DFT-r2SCAN gives NdNiGe3 (Cmmm, no. 65) a calculated density of 7.48 g/cc, a ΔE vs. competing phases of 3 meV per atom and a DOS(E_F) of 0.26 per eV per atom.

r²SCAN+rVV10 gives CsNbTe2 (P63/mmc) a calculated density of 6.55 g/cc, a ΔE vs. competing phases of 115 meV per atom and an E_coh per atom of 3.91 eV atom⁻¹.

DFT-r2SCAN predicts that SrCu2As2 (I4/mmm, no. 139) has a calculated density of 6.38 g/cc, a ΔE vs. competing phases of 11 meV per atom, an E_coh per atom of 3.66 eV atom⁻¹ and a DOS(E_F) of 0.35 per eV per atom.

DFT-r2SCAN predicts that MgNb2N3 (P6_322, no. 182) has a calculated density of 6.77 g/cc, a ΔE vs. competing phases of -90 meV per atom, an E_coh per atom of 6.20 eV atom⁻¹ and a DOS(E_F) of 0.01 per eV per atom.